MoCo (P4/mmm, #123), (001) in-plane biaxial strain of -1%
functional: DFT (PBEsol)
lowest optical phonon frequency at Γ (imaginary shown as negative): 183.0 cm⁻¹

Cu2ZrS3 (C2/m, #12)
functional: r²SCAN+D3(BJ)
me*: 0.80 mₑ

Zr2PbGeS6Se2 (Cm, #8), at a pressure of 4.5 GPa
functional: r²SCAN+D3(BJ)
lattice parameter a: 13.12 Å
lattice parameter b: 3.635 Å
c-axis length: 10.57 Å
calculated density: 5.352 g/cm3
mean nearest-neighbour distance: 2.369 Å
shortest center-to-vertex distance in the Ge coordination polyhedron: 2.342 Å

BeZn2S3 (Imm2, #44)
functional: BLYP+U
remark: without LO-TO splitting
ω_max(Γ): 493 cm⁻¹

Ga2AlN2As (P3m1, #156)
functional: DFT (PBEsol)
bulk modulus: 113 GPa

ordered In0.2Al0.8P (I-4, #82)
functional: r2SCAN meta-GGA
remark: doubtful
me*: 0.33 mₑ

NaTlO2 (R3m, #160)
functional: SOGGA
remark: without LO-TO splitting
ω_max(Γ): 427 cm⁻¹

ordered Ge0.25Si0.75 (I-42d, #122)
functional: HSE06 hybrid DFT
calculated bandgap energy: 1.09 eV

Cs3BS2O (Pm, #6)
functional: DFT (PBEsol)
me*: 0.68 mₑ

CSi9 (R3m, #160)
functional: PET-MAD-S 1.6 (machine-learned potential)
single-crystal elastic constant C44: 58.51 GPa
Poisson's ratio (Voigt–Reuss–Hill average): 0.246
Vickers hardness HV from an empirical formula: 9.154 GPa
longitudinal wave velocity of the polycrystalline aggregate: 8.613 km s⁻¹
shear sound speed (polycrystalline): 5.000 km s⁻¹
Debye characteristic temperature from elastic data: 628.8 K

W2CuRh (Pmm2, #25)
functional: DFT (PBEsol)
resistivity ρ at 300 K: 22.1 μΩ cm

HfTi2Rh2NiAl3 (Amm2, #38)
functional: MACE-MPA-0 (machine-learned potential)
volume: 15.4 Å³ per atom

ZrWCoSi2 (I-4m2, #119), +3% biaxial strain parallel to (110), zero out-of-plane strain
functional: r2SCAN meta-GGA
DOS near EF (about ±0.2 eV): 0.580 states/eV per atom
spin polarisation near the Fermi level: -15.73 %
highest spin moment of any atom: 1.707 μB
E(ε) − E(0): 35.17 meV per atom
average in-plane stress (tensile positive): 11.44 GPa

ordered ZrS1.5Te0.5 (P3m1, #156), (0001) in-plane biaxial strain of +0.5%
functional: r²SCAN+rVV10
(0001) out-of-plane strain: -0.282 %

CrCu3TeSe3 (R3m, #160)
functional: r2SCAN meta-GGA
volume: 22.9 Å³ per atom

Sr2H4SeS3 (Cm), -2% uniaxial strain along [001]
functional: PET-OMat-S+D3(BJ) (machine-learned potential)
volume: 21.7 Å³ per atom

GaAlB3N5 (R3m), at 5 GPa
functional: DFT (PBEsol)
remark: without LO-TO splitting
ω_max(Γ): 1235 cm⁻¹

Mg2Zr2Ag (I4/mmm, #139)
functional: HSE06 hybrid DFT
ΔEf: -0.11 eV per atom

Mg3ScAg4 (P4/mmm)
functional: DFT-LDA
ΔEf: -0.28 eV per atom

InAl2AsSb2 (P3m1, #156)
functional: GW (G0W0 from r²SCAN)
calculated lowest direct band-gap energy E_dir: 0.628 eV

ScAlWO6 (P-31c, #163)
functional: MACE-MPA-0 (machine-learned potential)
single-crystal elastic constant C44: 80.33 GPa
Poisson's ratio (Voigt–Reuss–Hill average): 0.280
longitudinal wave velocity of the polycrystalline aggregate: 6.877 km s⁻¹
shear sound speed (polycrystalline): 3.803 km s⁻¹
Debye characteristic temperature from elastic data: 563.8 K

Sc2GaAl2N5 (R-3m, #166)
functional: PET-MAD-S 1.6 (machine-learned potential)
lowest optical phonon frequency at Γ (imaginary shown as negative): 110.1 cm⁻¹
κL (⊥ c, 300 K): 10.94 W m-1 K-1

alpha-O (C2/m, #12)
functional: HSE03
calculated bandgap energy: 3.78 eV

Mg2Cd2BeTe5 (R3m, #160)
functional: DFT (PBEsol)
bulk modulus: 41 GPa

Hf2Ge (I4/mcm)
functional: DFT (PBEsol)
ρ × λ parallel to the c axis: 10.03 10⁻¹⁶ Ω m²

Ta2TiAl9 (Fmmm, #69)
functional: PBEsol+DMFT
maximum long-time d-shell magnetic moment in the paramagnetic phase: 0.192 μB
instantaneous d-shell moment (maximum over sites): 1.653 μB
quasiparticle mass renormalization: 1.085

Pb5HgSe3Te3 (P3m1, #156)
functional: DFT (PBEsol)
remark: doubtful: the cell is unstable against strain in DFT
single-crystal elastic constant C11: 36.74 GPa
single-crystal elastic constant C12: 76.36 GPa
single-crystal elastic constant C13: 40.83 GPa
single-crystal elastic constant C33: 67.86 GPa
single-crystal elastic constant C44: -25.05 GPa

Ba2Sr2Zn4Si3Ge (I4mm, #107)
functional: r2SCAN meta-GGA
remark: without LO-TO splitting
ω_max(Γ): 260 cm⁻¹

HfZrSnS6 (R3, #146), at a pressure of 0.5 GPa
functional: DSH
calculated bandgap energy: 1.47 eV

ZrSiO4 (I41/amd)
functional: r2SCAN meta-GGA
lowest optical phonon frequency at Γ (imaginary shown as negative): 137.9 cm⁻¹
mean electronic dielectric constant ε∞: 3.877
isotropically averaged refractive index n(λ → ∞): 1.969
optical anisotropy Δn (ne − no): 0.052
expt.: electronic permittivity 3.84 (zircon, above 10^12 Hz), refractive index 1.92 (zircon, visible light), size of the birefringence 0.055 (zircon, single crystal, visible)

Mg2CdZn3O6 (P3m1), +1.6% biaxial strain in the (10-10) plane, other dimensions held
functional: DFT (PBEsol)
remark: doubtful
static k value: 24.0

Ta2V3 (Fmmm)
functional: GAM
DOS near EF (about ±0.2 eV): 1.578 states/eV per atom